{"formula": "FeCaSrBaS6", "sg": "P42/mmc", "xc": "DFT-PBEsol", "formation enthalpy [eV atom⁻¹]": -1.18}
{"formula": "SnPb4S2Se3", "sg": "R3m", "xc": "DFT-PBEsol", "formation enthalpy [eV atom⁻¹]": -0.52}
{"formula": "Hg5Sn3", "sg": "P4/mmm", "xc": "DFT-PBEsol", "formation enthalpy [eV atom⁻¹]": 0.02}
{"formula": "Mn5W4", "sg": "P-3m1", "xc": "DFT (r2SCAN)", "remark": "doubtful: it includes the strain energy of another functional's geometry", "formation enthalpy [eV atom⁻¹]": 0.30}
{"formula": "Hg4BeMgSe6", "sg": "P3m1", "xc": "DFT (r2SCAN)", "formation enthalpy [eV atom⁻¹]": -0.49}
{"formula": "ScIn2Al2As5", "sg": "R3m", "xc": "PET-OMAD-S (machine-learned potential)", "formation enthalpy [eV atom⁻¹]": -0.39}
{"formula": "RhAgGeS4", "sg": "Imma", "xc": "DFT (LDA)", "remark": "doubtful: it includes the strain energy of another functional's geometry", "formation enthalpy [eV atom⁻¹]": -0.64}
{"formula": "SnAg4Sc5", "sg": "P4/mmm", "xc": "MACE-MPA-0 (machine-learned potential)", "formation enthalpy [eV atom⁻¹]": -0.34}
{"formula": "molybdenum monoarsenide (MoAs)", "sg": "Cmcm", "xc": "DFT (LDA)", "remark": "doubtful: it includes the strain energy of another functional's geometry", "formation enthalpy [eV atom⁻¹]": -0.21}
{"formula": "V5Ge", "sg": "Cmmm", "xc": "hybrid DFT (HSE06)", "remark": "doubtful: it includes the strain energy of another functional's geometry", "formation enthalpy [eV atom⁻¹]": -0.30}
{"formula": "Ge8Si7C", "sg": "R3m", "xc": "DFT-PBEsol", "formation enthalpy [eV atom⁻¹]": 0.18}
{"formula": "Cd5MgSe6", "sg": "R3", "xc": "DFT (r2SCAN)", "formation enthalpy [eV atom⁻¹]": -0.87}
{"formula": "Sr2SnO2S2", "sg": "C2/m", "xc": "WC", "remark": "doubtful: it includes the strain energy of another functional's geometry", "formation enthalpy [eV atom⁻¹]": -1.98}
{"formula": "PtVTiSe6", "sg": "Cm", "xc": "vdW-DF-cx", "remark": "doubtful: it includes the strain energy of another functional's geometry", "formation enthalpy [eV atom⁻¹]": -0.70}
{"formula": "GaAu3Sr", "sg": "I4mm", "xc": "WC", "formation enthalpy [eV atom⁻¹]": -0.51}
{"formula": "FeAlAu2O4", "sg": "R-3m", "xc": "hybrid DFT (HSE06)", "formation enthalpy [eV atom⁻¹]": -1.48}
{"formula": "In3BP2As2", "sg": "Cmm2", "xc": "PET-OMat-S (machine-learned potential)", "formation enthalpy [eV atom⁻¹]": -0.05}
{"formula": "Ru3In2B2", "sg": "Cmmm", "xc": "hybrid DFT (HSE06)", "formation enthalpy [eV atom⁻¹]": -0.14}
{"formula": "CdHgMg2Se4", "sg": "P3m1", "xc": "hybrid DFT (HSE06)", "formation enthalpy [eV atom⁻¹]": -0.97}
{"formula": "C10Br8", "sg": "P21/c", "xc": "rVV10", "formation enthalpy [eV atom⁻¹]": 0.06}
{"formula": "Sc4MoIr3", "sg": "I4/mmm", "xc": "DFT (r2SCAN)", "remark": "doubtful", "formation enthalpy [eV atom⁻¹]": -0.74}
{"formula": "CaZnSSe", "sg": "R3m", "xc": "PET-MAD-S 1.6 (machine-learned potential)", "formation enthalpy [eV atom⁻¹]": -1.45}
{"formula": "InZnLa", "sg": "P63mc", "xc": "BLYP", "remark": "doubtful: it includes the strain energy of another functional's geometry", "formation enthalpy [eV atom⁻¹]": -0.47}
{"formula": "NbTa", "sg": "Pmm2", "xc": "hybrid DFT (HSE06)", "formation enthalpy [eV atom⁻¹]": 0.00}
{"formula": "TlTbS2", "sg": "R-3m", "xc": "MACE-MPA-0 (machine-learned potential)", "formation enthalpy [eV atom⁻¹]": -1.50}
{"formula": "HfTe3Se", "sg": "Ama2", "xc": "DFT (r2SCAN)", "formation enthalpy [eV atom⁻¹]": -0.64}
{"formula": "KHCl2", "sg": "I4/mcm", "xc": "RPA@r²SCAN", "formation enthalpy [eV atom⁻¹]": -1.39}
{"formula": "Bi2Sn3Se6", "sg": "P-31m", "xc": "hybrid DFT (HSE06)", "remark": "doubtful: it includes the strain energy of another functional's geometry", "formation enthalpy [eV atom⁻¹]": -0.33}
{"formula": "Ga3InPSb3", "sg": "Amm2", "xc": "PET-MAD-S 1.6 (machine-learned potential)", "formation enthalpy [eV atom⁻¹]": -0.26}
{"formula": "Ta2Ge", "sg": "I4/mmm", "xc": "AM05", "formation enthalpy [eV atom⁻¹]": -0.21}
{"formula": "AlLaB2O6", "sg": "R-3", "xc": "RPA@r²SCAN", "remark": "doubtful: it includes the strain energy of another functional's geometry", "formation enthalpy [eV atom⁻¹]": -3.17}
{"formula": "Sc2Pd9Ga", "sg": "P4/mmm", "xc": "BEEF-vdW", "formation enthalpy [eV atom⁻¹]": -0.71}